Formula	Space group	Case	Theory	DOS within ~0.4 eV of EF [states/eV per atom]
Y6C3Se2S	C2/m, monoclinic	+1.5% biaxial (001) strain at constant perpendicular cell length	DFT-LDA	0.143